DFT results

PET-OMat-S (machine-learned potential) predicts that Ti4C2SSe in P-6m2 has a lowest optical phonon at the zone centre (negative if imaginary) of 136.2 cm⁻¹.
DFT (PBEsol) predicts that Sn3Se4 in C2/m has a lowest optical phonon at the zone centre (negative if imaginary) of 52.24 cm⁻¹.
DFT (PBEsol) predicts that Ru2CoNi3 in P3m1 has a lowest optical phonon at the zone centre (negative if imaginary) of 80.24 cm⁻¹.
MACE-MPA-0 (machine-learned potential) predicts that NiSbAs in Pmn21 has a lowest optical phonon at the zone centre (negative if imaginary) of 95.57 cm⁻¹.
DFT (PBEsol) gives HfTaSi in I4/mmm a lowest optical phonon at the zone centre (negative if imaginary) of 101.1 cm⁻¹.
PET-OMat-S (machine-learned potential) predicts that Ti5S4 in I4/m has a lowest optical phonon at the zone centre (negative if imaginary) of 130.7 cm⁻¹.
PET-OMat-S (machine-learned potential) predicts that Rh7In3 in C2/m has a lowest optical phonon at the zone centre (negative if imaginary) of 61.24 cm⁻¹.
MACE-MPA-0 (machine-learned potential) predicts that Zr4CuAs in P4/mcc has a lowest optical phonon at the zone centre (negative if imaginary) of 93.45 cm⁻¹.
DFT (PBEsol) predicts that IrPdCuGa in F-43m has a lowest optical phonon at the zone centre (negative if imaginary) of 147.5 cm⁻¹.
PET-MAD-S 1.6 (machine-learned potential) gives HfTi2C in Cmmm a lowest optical phonon at the zone centre (negative if imaginary) of 147.1 cm⁻¹.
DFT (PBEsol) gives RaCrS2 in P4/nmm a lowest optical phonon at the zone centre (negative if imaginary) of 42.39 cm⁻¹.
PET-MAD-S 1.6 (machine-learned potential) predicts that Hf2B3 in Cmcm has a lowest optical phonon at the zone centre (negative if imaginary) of 115.4 cm⁻¹.